Simulation summary

According to r²SCAN+U, triclinic NiV$_2$O$_6$ has a formation energy of a surface O vacancy of 1.99 eV.
At the r2SCAN meta-GGA level, ordered Cd$_2$Ta$_{0.5}$Nb$_{1.5}$O$_7$ in R$\bar{3}$m shows an E$_{form}$ of -2.39 eV/atom.
According to r2SCAN meta-GGA, Zn$_6$Al$_{10}$B in R3m has a signed distance to the hull of all other phases (positive above) of 116 meV/atom, a cohesive energy E$_c$ of 2.89 eV/atom and a DOS(E$_F$) of 0.35 per eV per atom.
At the r²SCAN+rVV10 level, MnSn$_4$O$_4$(PO$_4$)$_5$ in P1 shows a modulus of elasticity in shear of 33 GPa and an elastic modulus (E) of 83 GPa.
According to r2SCAN meta-GGA, YAl$_4$N$_5$ in R3m has a net spin moment of 0.00 μB/atom.
At the r²SCAN with independent particles and HSE06's gap level, AgHgVO4 in Fdd2 (gap: HSE06, wavelength: 355, thickness: 500) shows a spread in the absorption edge across light polarizations of 0.14 eV, an α at λ = 355 nm of 7.91 per μm, a photovoltaic efficiency limit for an absorber thickness of 500 nm of 4.8 %, an ion-clamped dielectric constant within the independent-particle approximation (IPA) of 4.94 and an Abbe coefficient of 12.5.
At the the study of a defect (r²SCAN, against HSE06's band edges) level, a Ni$_{\mathrm{Cu}}$ center in CuBe$_2$AlS$_4$ in Pmn2$_1$ shows a defect formation energy at mid-gap under the most favorable growth conditions of 0.42 eV.
According to r2SCAN meta-GGA, Ta$_{16}$CsC$_8$P$_4$Se$_8$ in P3m1 has a modulus of elasticity in shear of 34 GPa and an elastic modulus (E) of 85 GPa.
At the r2SCAN meta-GGA level, the (10-10) surface of ZnBe2S3 in P31 shows a surface formation energy of 0.56 J m-2.
At the r2SCAN meta-GGA level, Ba$_8$SnO$_6$ in Amm2 shows a mean atomic volume of 27.3 Å³ per atom.
At the r2SCAN meta-GGA level, RhAuSn$_2$ in P$\bar{3}$m1 shows a modulus of elasticity in shear of 37 GPa and an elastic modulus (E) of 102 GPa.
According to r2SCAN meta-GGA, a (10$\bar{1}$0)-oriented surface of Mg$_3$BeGa$_5$ in P$\bar{6}$2m has a workfunction of 4.07 eV.
According to HSE06 hybrid DFT, beta-Li$_2$TiO$_3$ in C2/c has a calculated energy band gap of 4.76 eV.
According to r2SCAN meta-GGA, Rb2SrTa2O7 in I4/mmm has a bulk modulus B of 97 GPa.
At the r2SCAN meta-GGA level, MgPdTe in F$\bar{4}$3m shows an E$_{form}$ of -0.74 eV/atom.
According to r2SCAN meta-GGA, KAgCO3 in Ibca has an E$_{form}$ of -1.42 eV/atom.
At the HSE06 hybrid DFT level, CdBeS$_2$ in Pna2$_1$ shows a net spin moment of 0.00 μB/atom.
According to r2SCAN meta-GGA, Ge5Se4S in Cm has a calculated E$_g$ (direct) of 0.68 eV.
At the r2SCAN meta-GGA level, Zn$_2$SiS$_4$ in I$\bar{4}$ shows a modulus of elasticity in shear of 33 GPa and an elastic modulus (E) of 82 GPa.
At the r2SCAN meta-GGA level, ZnSc$_3$InGa$_4$TiO$_{15}$ in C2 shows an E$_{form}$ of -2.70 eV/atom.
At the HSE06 hybrid DFT level, La$_2$Zr$_2$O$_7$ pyrochlore shows an optical permittivity ε$_{opt}$ of 4.18, a lowest optical phonon frequency ω$_{opt}$(Γ) of 47 1/cm and a highest zone-centre vibrational frequency including the LO shift of 747 1/cm.
At the r2SCAN meta-GGA level, a neutral N vacancy in MnHf29N40 in C2/m shows a vacancy-induced change in total magnetic moment of 1 Bohr magnetons.
At the r²SCAN+U level, PbMo$_2$O$_8$ in I$\bar{4}$ shows a modulus of elasticity in shear of 17 GPa and an elastic modulus (E) of 48 GPa.
At the r2SCAN meta-GGA level, Ca$_2$Rh$_2$In in C2/c shows a calculated energy band gap of 0.00 eV.
According to r2SCAN meta-GGA, LaVO3 in Pnma has a modulus of elasticity in shear of 73 GPa and an elastic modulus (E) of 194 GPa.
According to HSE06 hybrid DFT, ZnAs$_2$O$_4$ in P4$_2$/mbc has a calculated E$_g$ (direct) of 4.26 eV.
According to the study of a defect in HSE06 (in r²SCAN+rVV10's lattice), a Sb$_{\mathrm{Te}}$ center in Be$_7$H$_4$Te$_5$ in P1 has a HSE06 donor charge transition level below the conduction band minimum of 2.81 eV, a HSE06 acceptor ionisation energy of the defect, measured from the top of the valence band of 0.64 eV and a HSE06 depth of the defect's deepest level from the nearer band edge of 0.64 eV.
At the r2SCAN meta-GGA level, the (1-10) surface of CrSi11O25 in P1 (no spin) (remark: may be polar) shows a surface formation energy of 0.94 J m-2.
At the HSE06 hybrid DFT level, double perovskite Ca$_2$MgWO$_6$ shows an E$_{form}$ of -2.80 eV/atom.
At the r²SCAN+rVV10 level, MgBe4O5 in I-4 shows an E$_{form}$ of -2.92 eV/atom.
At the r²SCAN+rVV10 level, a (10$\bar{1}$0)-oriented surface of Ba$_3$La$_2$Bi$_3$ in P6$_3$/mcm shows a workfunction of 3.54 eV.
At the HSE06+D3 level, LiAlSn$_2$S$_4$ in P$\bar{1}$ shows a net spin moment of 0.00 μB/atom.